First-principles data

CoIrSc$_2$ (110) in #225, thickness t = 11.1 Å by HSE (remark: doubtful: it includes the strain energy of another functional's geometry) => γ$_{surf}$ 1.90 J/m^2
SiC in #160, nanosheet, 3-layer stack by rVV10 (remark: doubtful) => CBM depth below vacuum 2.91 eV [observed: SiC (4H, P63mc): electron affinity = 3.17 eV]
Pt$_3$RhSb$_8$ (0001) in #148, thickness t = 3.7 Å by GGA-PBEsol => work function Φ 4.55 eV
fluorite-type PuH$_2$ by MVS (remark: not the ground state) => DOS within ~0.4 eV of E$_F$ 1.047 states/eV per atom, degree of spin polarisation around E$_F$ 74.23 %, largest single-site spin moment (m$_{max}$) 5.048 μ_B
La$_8$Sb$_3$As$_2$S$_3$ in #12 by GGA-PBEsol => formation energy from the elements -1.65 eV/atom
Al$_3$ZnAg$_4$Sr$_2$ in #115, V$_{Al}$ (q = 0) (5-fold site), calculated in a cell of 40 atoms by PBEsol+D3(BJ) => DOS within ~0.4 eV of E$_F$ 0.532 states/eV per atom
Sn$_4$Ir$_4$Sr$_3$ in #121, Sn$_{Sr}$ (q = 0), calculated in a cell of 33 atoms by HSE => DOS within ~0.4 eV of E$_F$ 0.394 states/eV per atom
GaAuSe$_2$ in #84, I$_{Se}$, 1 of 16 replaced by MS0 (remark: doubtful: it includes the strain energy of another functional's geometry) => energy of substitution 1.63 eV
θ-TaN, Pd$_{Ta}$, 25% Pd-doped by r²SCAN => DOS within ~0.4 eV of E$_F$ 0.302 states/eV per atom
ZnYCsTe$_3$ in #63, Ni$_{Zn}$, 1 of 6 replaced by GGA-PBEsol (remark: doubtful: the moment doesn't fit the electron count, so bands are partly filled on this k-mesh) => net spin magnetization integrated over the cell 1.753 μ_B, largest single-site spin moment (m$_{max}$) 0.842 μ_B
NbGaSrO$_5$ in #15 by DD-RSH-CAM => median photon energy hν for optical transitions 11.22 eV
cubic Mg$_2$Ge (110), thickness t = 13.5 Å by r²SCAN => γ$_{surf}$ 0.88 J/m^2
SnCuZr in #62 by HSE => calculated band gap E$_g$ 0.00 eV
ReKO$_4$ in #15, Sr$_{K}$, 1 of 4 replaced by LAK => net spin magnetization integrated over the cell 1 μ_B, largest single-site spin moment (m$_{max}$) 0.360 μ_B
HfGe2Si3N8 in R-3m, Al substituting for Si, 1 in 6 by GGA-PBEsol => energy of substitution 0.68 eV
Sn$_3$Co$_2$Y$_3$ (010) in #12, thickness t = 6.5 Å by r²SCAN => work function Φ 4.13 eV
Ga$_2$Mo$_3$TiC$_2$ in #156, Ga$_{Mo}$ (q = 0) (site 3 of 3), calculated in a cell of 32 atoms by r2SCAN+SOC => DOS within ~0.4 eV of E$_F$ 0.461 states/eV per atom
SnCdO$_3$ in #161 by MACE-MPA-0 (machine-learned potential) => B$_0$ 147 GPa [observed: SnCdO3 (phase not stated): bulk modulus = 185 GPa]
AlCuMg$_2$Se$_4$ in #121 by HSE => calculated maximum gap around the Fermi energy 2.736 eV, calculated energy of the lowest unoccupied state relative to the highest occupied state 2.736 eV
Cd$_3$STe$_2$ (010) in #44, thickness t = 13.3 Å by HSE => calculated band gap E$_g$ 1.86 eV
Ba2SrAg in Pnma, (100) surface, 4.2 Å film by r²SCAN => work function Φ 2.28 eV
CuAu$_4$ (101) in #139, thickness t = 11.3 Å by r²SCAN => γ$_{surf}$ 1.18 J/m^2 [observed: Cu0.2Au0.8 (alloy): mean surface energy = 1.14 J/m² (1123 K)]
Ni$_4$YbAs$_2$ (001) in #136, thickness t = 3.7 Å by r²SCAN => mean NN distance 2.342 Å, film thickness measured between the outermost atomic centers 2.423 Å, minimum atomic pair distance r$_{min}$ 2.264 Å
Fr2MgF4 in I4/mmm, (100) surface, 10.5 Å film by HISS => calculated direct gap E$_g$,dir 6.700 eV